HSE06 gives a Rh_C center in diamond (C) (charge 0, spin 1/2, about C3v symmetry, nucleus: Rh with 12 C at 1.83 to 2.57 Å, part of the defect, 1.83 Å from the atom with the most spin) (remark: transition-metal guests' couplings missed their lab check; the orbital term is left out, and may be large) a ¹⁰³Rh principal hyperfine coupling of smallest magnitude of 28.0 MHz, an intermediate-magnitude principal value of the ¹⁰³Rh hyperfine tensor of 28.0 MHz, a rhodium-103 principal hyperfine constant largest in magnitude of -81.6 MHz and a core-polarization part of the isotropic ¹⁰³Rh hyperfine coupling of 5.41 MHz. r²SCAN predicts that an O atom (of a hydroxyl; neighbours Zn at 1.96 Å (which has 4 O), Zn at 2.02 Å (4 O), Zn at 2.27 Å (4 O); H at 0.990 Å; 0.99 Å from the defect) at interstitial H (charge +1; as a hydroxyl; nearest metals Zn at 2.3 Å, Zn at 2.5 Å, Ga at 2.6 Å, Zn at 2.8 Å and Ga at 2.9 Å) in amorphous Ga-Zn mixed oxide with a molar Ga-to-Zn ratio of 1:2 (remark: such values missed their lab check; a learned potential made the glass; includes a lasting rearrangement of the glass) has a C_Q(¹⁷O) of -4.20 MHz and a η (EFG) of 0.22.